An O atom (bonded to 1 Ga and 3 Zn; 3.38 Å from the defect) at interstitial H (charge +1; as a hydroxyl; nearest metals Zn at 2.4 Å, In at 2.7 Å, In at 2.9 Å, Zn at 2.9 Å and In at 2.9 Å) in amorphous InGaZnO4 (a-InGaZnO4) was studied in HSE06 on r²SCAN geometries (remark: such values missed their lab check; a learned potential made the glass; includes a lasting rearrangement of the glass), where its nuclear quadrupole coupling constant C_Q of ¹⁷O equals 3.44 MHz.